{"formula": "amorphous InGaZnO4 with a low mass density of 5.24 g cm⁻³", "case": "O atom (bonded to 1 In, 1 Ga and 1 Zn; 2.75 Å from the defect) at an O vacancy holding one H (charge -1; as H on metal; the missing O was bonded to 1 In, 1 Ga and 1 Zn; nearest metals Ga at 1.8 Å, Zn at 2.1 Å, In at 2.3 Å, Zn at 2.9 Å and Zn at 3.2 Å)", "xc": "LAK on r2SCAN geometries", "remark": "such values missed their lab check; a learned potential made the glass; it may ionize in a larger cell; metals trap two of the electrons, and in HSE06 such forms are almost never as stable as charge +1", "¹⁷O C_Q [MHz]": 4.60}
{"formula": "gas-phase reaction cyclo[C(CH3)CH2CH2CH2CH] → cyclo[C(CH3)CH2CH2CHCH] + H", "xc": "ωB97M-V//PBE0-D3(BJ)", "remark": "not checked against measurements", "enthalpy change for the reaction at 298 K [kJ mol⁻¹]": 349.4}
{"formula": "Y(Hf) substitutional point defect at the 180° domain wall with (010) wall plane in FE orthorhombic Pca2_1 HfO2", "case": "tetragonal mode preserved across the wall, polar layers in registry, charge state -1, defect at (0, 0, 0) in the nonpolar parent cell, one defect per 53 Å² of wall", "xc": "r2SCAN+rVV10", "remark": "not checked against measurements; uncorrected for its images' field, which can attract the wall", "defect binding energy at the domain wall, where positive values favor binding [eV]": 0.025, "magnitude of the energy change of the defect from one domain to the other [eV]": 0.000}
{"formula": "CH2OH_ads on rhodium (211)", "xc": "rev-vdW-DF2", "sum of net atomic Bader charges over the adsorbate [e]": -0.05, "work function shift on adsorption at 1 adsorbate per 1.07 nm² [eV]": -0.28, "highest harmonic wavenumber of the adsorbate [cm^-1]": 3388}
{"formula": "4H-SiC", "case": "tantalum at an interstitial site (Ta_i), 4H polytype, charge +3, atom: Ta with 6 C at 1.93 to 2.64 Å and 5 Si at 2.27 to 2.50 Å, part of the defect", "xc": "DFT (r2SCAN)", "Ta Bader charge q (ground state) [e]": 1.29}
{"formula": "H2O adsorbed on bare zinc-blende ZnS(110)", "case": "associative (non-dissociative) adsorption at 0.82 nm⁻²", "xc": "rev-vdW-DF2//r2SCAN+rVV10", "remark": "the same calculation in r2SCAN+rVV10 missed its lab check", "adsorption energy, defined as E(adsorbate/surface) − E(surface) − E(free adsorbate) [eV]": -0.84}
{"formula": "O at an interstitial site in amorphous In-Ga-Zn oxide (In:Ga:Zn = 3:1:1 at. ratio)", "xc": "DD-PBE0", "remark": "a learned potential made the glass; not checked against measurements, and a related check on crystals missed", "standard deviation of the (0/-2) charge transition level over sites [eV]": 0.26, "site-to-site spread (1σ) in the (0/-2) defect level position above Ev [eV]": 0.24}
{"formula": "zincblende InP", "case": "cobalt at an interstitial site (Co_i)", "xc": "DD-RSH-CAM", "remark": "a lower state may be missing; this method missed its lab check on levels", "300 K emission peak width (FWHM) for capture of a VBM hole by the +1 charge state [eV]": 0.31}
{"formula": "the reaction AlHF* → AlF* + H* on Ru(0001)", "xc": "optB88-vdW//rev-vdW-DF2", "remark": "this method puts whole depositions too far uphill", "surface reaction energy ΔE, each adsorbate in its own cell [eV]": -0.05}
{"formula": "the gas-phase dissociation AlBr2I → AlBr2 + I", "xc": "CCSD(T)//ωB97X-D3(BJ)", "remark": "not checked against measurements", "BDE at 0 K [eV]": 3.37}
{"formula": "clean (100)-oriented TiN surface", "case": "surface Ti atom (bonded to 5 N, and to N of the adsorbate; level with the adsorbate-free surface's top heavy atom; one of 2 alike) beside the adsorbed product of the step HfCp(NMe2)3 → Hf(C5H5)(NMe2)2* + NMe2*, coverage = 0.86/nm2", "xc": "RPBE ΔSCF on r2SCAN+rVV10 geometries", "remark": "its lab check passed, but had no case like this; the program warned about the relaxation's electronic state; the product may have lower forms", "Ti 2p3/2 CLS relative to the substrate component [eV]": -0.03}
{"formula": "bare W(110)", "case": "reaction Ru(EtCp)2 → Ru(EtCp)* + EtCp* (Ru(EtCp)2 = bis(ethylcyclopentadienyl)ruthenium) at a full inhibitor layer of acetic acid (bound by AcOH → C2H3O2* + ½ H2; 7.4 per nm²), less one molecule per cell,, 1.48 nm² cell", "xc": "rev-vdW-DF2//r2SCAN+rVV10", "remark": "not checked against measurements; from a constrained structure, not a true saddle; the inhibitors move aside, over an unknown barrier", "ETS relative to the separated reactants [eV]": 9.39, "transition-state energy relative to the adsorbed state [eV]": 9.75, "TS energy on the inhibited surface relative to that on the uninhibited surface, each at its best site [eV]": 12.28}